DFT results

orthorhombic Si2CN4 (Aea2, no. 41), erbium-for-carbon substitution by DFT-HSE06 (remark: this charge state isn't settled) → d_min(Er–N), q = -3 2.06 Å, displacement of Er from the lattice site in charge state -3 1.80 Å, d_min(Er–N), q = -4 2.06 Å, displacement of Er from the lattice site in charge state -4 1.86 Å
AlN (F-43m), in tension along [100], other stresses relaxed by DFT-r2SCAN (remark: past the first instability in r2SCAN) → lateral strain in the [010] direction at 37.5% elongation -4.1 %, lateral strain in the [010] direction at 40% elongation -3.9 %, lateral strain in the [010] direction at 42.5% elongation -3.8 %, lateral strain in the [010] direction at 45% elongation -3.6 %, lateral strain in the [010] direction at 47.5% elongation -3.4 %, lateral strain in the [010] direction at 50% elongation -3.3 %
monoclinic HfO2, titanium-for-hafnium substitution next to a barium-for-hafnium substitution, -1 charge state, S = 1/2, symmetry close to C1 by r2SCAN on HSE06 geometries (remark: this charge is never the stable one) → total spin-up minus spin-down population of the Ba atoms 0.01 electrons, total spin-up minus spin-down population of the Hf atoms -0.02 electrons, total spin-up minus spin-down population of the O atoms 1.01 electrons, total spin-up minus spin-down population of the Ti atoms 0.00 electrons
amorphous Ga-Zn-O with Ga:Zn = 1:1, 90 O atoms, undefected host, quenched structure no. 6 by DFT-r2SCAN (remark: not checked against measurements; a learned potential made the glass) → average initial-state O 1s binding energy shift of the 34 atoms bonded to 2 Ga and 1 Zn, relative to the average over all O atoms 0.00 eV, average initial-state O 1s binding energy shift of the 5 atoms bonded to 2 Ga and 2 Zn, relative to the average over all O atoms 0.60 eV, initial-state ΔBE(O 1s), avg. of the 9 atoms bonded to 3 Ga vs. avg. of all O 0.36 eV, average initial-state O 1s binding energy shift of the 22 atoms bonded to 1 Ga and 2 Zn, relative to the average over all O atoms -0.37 eV, average initial-state O 1s binding energy shift of the 15 atoms bonded to 1 Ga and 3 Zn, relative to the average over all O atoms 0.18 eV